Task: estimate the r²SCAN+rVV10 result for the band of the O-H stretch of weakly hydrogen-bonded OH bonded to Si (one mode per cell) at the reacting site after the step Y-O-H* + HfCl4 → Y-O-HfCl3* + HCl (earlier: YCp3 binds at O-H and loses Cp as CpH, then H2O replaces the grafted group's Cp with OH, releasing CpH (twice)) on alpha-cristobalite SiO2 (101) surface carrying 4.9 × 10¹⁴ single silanols/cm² (A_cell = 1.6 nm²) (remark: one OH had gained or lost an atom beforehand, which the equation doesn't show; the product may have lower forms).
Answer: d_avg of the bonds involved in the stretching mode 0.964 Å, longitudinal interatomic force constant (Cartesian IFC) of the bond 48.1 eV/Å² and H···Cl H-bond distance 2.47 Å

Task: estimate the r²SCAN+rVV10 result for the band of the symmetric C-H stretch of CH2 bonded to C and Si (one mode per cell) at the reacting site after the step O-H* + Si(nPr)Cl3 → O-Si(nPr)Cl2* + HCl on hydroxylated α-Al2O3(0001), with 15.3 bridging OH per nm² (1.4 nm² cell) (remark: the product may have lower forms).
Answer: d_avg of the bonds involved in the stretching mode 1.097 Å and longitudinal interatomic force constant (Cartesian IFC) of the bond 29.1 eV/Å²

Q: What does DFT-PBEsol give for the band of the antisymmetric N-H stretch of weakly hydrogen-bonded NH2 bonded to Al (2 modes per cell) at the reacting site after the step N-H* + N-Hf(NH2)3* → (N)2Hf(NH2)2* + NH3 (earlier: HfCl4 binds at N-H and loses Cl as HCl, then NH3 replaces the grafted group's Cl with NH2, releasing HCl (three times)) on AlN(10-10), with one NH2 on each top Al and one H on each top N (0.9 nm² cell) (remark: the product may have lower forms)?
A: The d_avg of the bonds involved in the stretching mode is 1.023 Å.

Task: estimate the DFT-PBEsol result for the band of the In-O stretch of OH bonded to Ga and In (mixed with the Ga-O stretch of OH bonded to Ga and In; one mode per cell) at the reacting site before the step O-H* + O-AlMe2* → (O)2AlMe* + CH4 (earlier: AlMe3 monomer binds at O-H and loses Me as CH4) on a-InGaZnO4 surface at a coverage of 6.9 OH/nm² (A_cell = 1.2 nm²) (remark: one small patch, and a learned potential made the glass).
Answer: d_avg of the bonds involved in the stretching mode 2.108 Å

Task: estimate the rev-vdW-DF2 result for the band of the O-H stretch of OH bonded to two Ir (one mode per cell) at the reacting site before the step OH* → O* + H* (earlier: OH is adsorbed alone) on bare Ir(111) (1.0 nm² cell).
Answer: d_avg of the bonds involved in the stretching mode 0.983 Å

Task: estimate the r²SCAN+rVV10 result for the band of the Si-Si stretch of SiH bonded to two Cl and Si (mixed with the symmetric Si-Cl stretch of Cl bonded to Si; motion of the slab's own bonds; one mode per cell) at the reacting site after the step SiH2Cl2(g) → SiHCl2* + H* (at two neighbouring top atoms (bare Si and bare Si)) on otherwise H-covered Si(111) (1.2 nm² cell) (remark: the product may have lower forms).
Answer: d_avg of the bonds involved in the stretching mode 2.338 Å and longitudinal interatomic force constant (Cartesian IFC) of the bond 9.1 eV/Å²

Task: estimate the r²SCAN+rVV10 result for the band of the Al-O stretch of OH bonded to Al and Hf (mixed with the rock of CH2 bonded to Al and C; one mode per cell) at the reacting site after the step O-H* + AlEt3 → O-AlEt2* + C2H6 on hydroxylated m-HfO2(-111) with 2.3 terminal and 2.3 bridging OH groups per nm² (A_cell = 1.3 nm²) (remark: the product may have lower forms).
Answer: d_avg of the bonds involved in the stretching mode 1.840 Å, longitudinal interatomic force constant (Cartesian IFC) of the bond 9.0 eV/Å² and weight of the assigned motion in the band 35 %

Task: estimate the rev-vdW-DF2 result for the band of the less bonded N-H stretch of hydrogen-bonded NH2 bonded to Hf and Si (one mode per cell) at the reacting site before the step N-HfCl3* + NH3 → N-HfCl2(NH2)* + HCl (earlier: HfCl4 binds at N-H and loses Cl as HCl) on β-Si3N4(0001) surface terminated with 6.0 NH2 and 6.0 NH per nm² (A_cell = 1.5 nm²).
Answer: d_avg of the bonds involved in the stretching mode 1.027 Å